Within r²SCAN+rVV10, Lu2ZnSe4 [P-3m1] is found to have a volume of 25.4 Å³ per atom.

Within r²SCAN+rVV10, lithium niobate-type MgGeO3 is found to have a formation energy of -2.35 eV per atom. Experiment gives MgGeO3 (phase not stated) a formation enthalpy of -1208.3 kJ/mol (298 K).

LiHf2ZrRu2Ir3Al2Si [P3m1] was studied in r²SCAN, where its energy above competing phases equals 43 meV/atom.

CsCuTiSeS2 [P21] was studied in r²SCAN+rVV10, where its magnetic moment equals 0.00 μB per atom.

Within r²SCAN, Cu2Ni2VW3O16 [P1] (remark: the magnetic order is undecided) is found to have a magnetic moment of 0.04 μB per atom.

Mg4Ir7Ge6 [Im-3m] was studied in r²SCAN, where its bulk modulus equals 177 GPa.

Within RPBE, the (110) surface of LiTb2Ni2 [P4/mbm] (remark: on (110), with the saddle 0.43 eV below the gas) is found to have a barrier to splitting gaseous N2 in RPBE of 0.00 eV.

La2ThScNi4 [Pm] was studied in r²SCAN, where its shear modulus equals 18 GPa and its Young's modulus equals 51 GPa.

BaSbF7 [P-1] was studied in HSE06, where its theoretical band gap equals 5.67 eV.

Within r²SCAN, Ni2ZnSi [Fm-3m] is found to have a density of 7.87 g/cm³, an energy above competing phases of 59 meV/atom, a cohesive energy of 4.23 eV/atom and a states at Fermi level of 0.40 per eV per atom.

Within evGW0, Be2GeSiN4 [Pmc21] is found to have a theoretical band gap of 6.25 eV.

Within HSE06, Y7Cu16ZnO32 [P1] (remark: the magnetic order is undecided) is found to have a largest atomic moment of 0.71 μB, a magnetisation of 0.14 T and a lead of parallel spins over the best other order of -1 meV per magnetic atom.

Ta7O17 [Pmmm] was studied in r²SCAN+rVV10, where its density equals 5.79 g/cm³, its energy above competing phases equals 160 meV/atom, its cohesive energy equals 7.40 eV/atom and its states at Fermi level equals 0.08 per eV per atom.

Cs2LiInBi2 [P-4m2] was studied in r²SCAN+rVV10, where its formation energy equals -0.57 eV per atom.

Within LDA, RbSc2Hf5N8 [R-3m] is found to have a shear modulus of 134 GPa and a Young's modulus of 332 GPa.

hexagonal ZnTe [P63mc] was studied in r²SCAN+rVV10, where its flatness of the equilibrium shape equals 1 and its mean surface energy of the equilibrium shape equals 0.47 J/m². In the lab, ZnTe (F-43m) shows a surface energy of 0.56 J/m² ((110) face, fracture energy, fracture experiments).